## HfZr2N3 (space group C2/m), uniaxially strained by -2% along [001]
SevenNet-0 (machine-learned potential) results
strain energy per atom: 3.571 meV per atom
longitudinal stress in uniaxial tension (+) or compression (−): -4.702 GPa

## monoclinic CoGe, (001) plane strained biaxially by +1.6%
PET-MAD-S 1.6 (machine-learned potential) results
strain energy per atom: 6.006 meV per atom
mean in-plane stress (negative in compression): 4.469 GPa

## Sn3PO4F3 (space group R3), uniaxially strained by +1.6% along [1-100]
MACE-MPA-0 (machine-learned potential) results
strain energy per atom: 0.305 meV per atom
longitudinal stress in uniaxial tension (+) or compression (−): 0.322 GPa

## Fe2CoAu (space group P4/mmm), (110) plane strained biaxially by -4.5%
EAM (force field) results
strain energy per atom: 61.94 meV per atom
mean in-plane stress (negative in compression): -19.93 GPa

## Al4P2AsSb (space group Pmm2), uniaxially strained by +1% along [010]
PBE+D3 results
strain energy per atom: 0.781 meV per atom
longitudinal stress in uniaxial tension (+) or compression (−): 1.070 GPa

## rhombohedral CsGeCl3, uniaxially strained by -0.75% along [1-100]
rSCAN results
strain energy per atom: 0.166 meV per atom
longitudinal stress in uniaxial tension (+) or compression (−): -0.118 GPa

## NiCu5 (space group C2/m), (001) plane strained biaxially by -2.25%
EAM (force field) results
strain energy per atom: 11.88 meV per atom
mean in-plane stress (negative in compression): -7.678 GPa

## Co15Al4 (space group P4/mmm), (001) plane strained biaxially by -1%
SevenNet-l3i5 (machine-learned potential) results
strain energy per atom: 0.865 meV per atom
mean in-plane stress (negative in compression): -1.240 GPa

## HfTi3AlN3 (space group P-3m1), uniaxially strained by +0.5% along [0001]
CHGNet 0.3.0 (machine-learned potential) results
strain energy per atom: 0.106 meV per atom
longitudinal stress in uniaxial tension (+) or compression (−): 0.570 GPa

## CuAu-ordered GaP0.5As0.5, ε_biax = +2% in the (100) plane, all other strains zero
PET-OMAD-S (machine-learned potential) results
strain energy per atom: 8.830 meV per atom
mean in-plane stress (negative in compression): 3.173 GPa

## Ga4TeSeS2 (space group P3m1), (0001) plane strained biaxially by -2%
DFT-LDA results
strain energy per atom: 7.269 meV per atom
mean in-plane stress (negative in compression): -2.558 GPa

## Al8C3Si3 (space group Cm), (001) plane strained biaxially by +1%
MACE-MPA-0 (machine-learned potential) results
strain energy per atom: 1.172 meV per atom
mean in-plane stress (negative in compression): 1.242 GPa

## SnPtS2Se2, sheet, +1.6% biaxial strain in its plane
PET-OMAD-S (machine-learned potential) results
strain energy per atom: 5.215 meV per atom
mean normal membrane stress (tension positive): 1.318 N/m

## TaNbAs2 (space group Imm2), +1% biaxial strain in the (001) plane, other dimensions held
PET-OMat-S (machine-learned potential) results
strain energy per atom: 4.552 meV per atom
mean in-plane stress (negative in compression): 4.013 GPa

## rock-salt LaSb (space group Fm-3m), ε_biax = +1.5% in the (001) plane, all other strains zero
r2SCAN meta-GGA results
strain energy per atom: 6.965 meV per atom
mean in-plane stress (negative in compression): 2.021 GPa

## NiBrI (space group R3m), (0001) plane strained biaxially by -1.5%
MACE-MPA-0+D3(BJ) (machine-learned potential) results
strain energy per atom: 3.501 meV per atom
mean in-plane stress (negative in compression): -1.533 GPa

## Mn5Si3-type Y5Si3, under uniaxial strain of -1.5% in the [0001] direction, other dimensions fixed
PET-OMAD-S (machine-learned potential) results
strain energy per atom: 1.821 meV per atom
longitudinal stress in uniaxial tension (+) or compression (−): -1.633 GPa

## Zn3SSeTe (space group P3m1), -1.5% biaxial strain in the (0001) plane
Stillinger-Weber (force field) results
strain energy per atom: 6.668 meV per atom
mean in-plane stress (negative in compression): -3.036 GPa

## Cd4Se2STe (space group Pmm2), uniaxially strained by +3% along [100]
Stillinger-Weber (force field) results
strain energy per atom: 5.528 meV per atom
longitudinal stress in uniaxial tension (+) or compression (−): 2.106 GPa

## GaAl2AsSb2 (space group P3m1), ε_biax = +2% in the (11-20) plane, all other strains zero
DFT (PBE) results
strain energy per atom: 8.118 meV per atom
mean in-plane stress (negative in compression): 2.300 GPa

## GeSe, free-standing 2D crystal, strained -1.5% along both in-plane axes
DFT (PBE) results
strain energy per atom: 4.017 meV per atom
mean normal membrane stress (tension positive): -0.909 N/m

## PtCu (space group P3m1), (0001) plane strained biaxially by +1.5%
CHGNet 0.3.0 (machine-learned potential) results
strain energy per atom: 4.447 meV per atom
mean in-plane stress (negative in compression): 3.264 GPa

## BiSb3SeTe5 (space group Cm), (001) plane strained biaxially by -1%
rev-vdW-DF2 results
remark: doubtful: it relaxed to a cell whose proportions differ from the given one's by over 8%
strain energy per atom: 1.419 meV per atom
mean in-plane stress (negative in compression): -0.703 GPa

## NaNbS2 (space group P6_3/mmc), (10-10) plane strained biaxially by +3%
PET-OMAD-S (machine-learned potential) results
strain energy per atom: 13.72 meV per atom
mean in-plane stress (negative in compression): 4.047 GPa

## tetragonal BaTiO3, ε_biax = +2.4% in the (110) plane, all other strains zero
rigid-ion Morse (force field) results
remark: doubtful
strain energy per atom: 17.21 meV per atom
mean in-plane stress (negative in compression): 8.444 GPa

## ordered RbCl0.5Br0.5 (space group P4/mmm), (001) plane strained biaxially by +3%
DFT (PBEsol) results
strain energy per atom: 8.012 meV per atom
mean in-plane stress (negative in compression): 1.270 GPa

## ordered In0.5Ga0.5Te (space group I222), (010) plane strained biaxially by -1%
MACE-MPA-0 (machine-learned potential) results
strain energy per atom: 0.909 meV per atom
mean in-plane stress (negative in compression): -0.471 GPa

## ZrMoN2 (space group R-3m), (10-10) plane strained biaxially by -1.5%
DFT (PBE) results
remark: doubtful
strain energy per atom: 6.058 meV per atom

## 1T-SnS2, (0001) plane strained biaxially by -0.5%
vdW-DF-cx results
strain energy per atom: 0.484 meV per atom
mean in-plane stress (negative in compression): -0.688 GPa

## BaSrTiSnO6 (space group F-43m), ε_biax = -4.5% in the (001) plane, all other strains zero
DFT-LDA results
strain energy per atom: 82.57 meV per atom
mean in-plane stress (negative in compression): -26.56 GPa

## In3GaTe2Se2 (space group C2), +1.5% biaxial strain in the (010) plane
DFT (PBEsol) results
strain energy per atom: 2.209 meV per atom
mean in-plane stress (negative in compression): 0.863 GPa

## In5GaN6 (space group Pmm2), (001) plane strained biaxially by +4.5%
MACE-MPA-0 (machine-learned potential) results
strain energy per atom: 23.21 meV per atom
mean in-plane stress (negative in compression): 5.170 GPa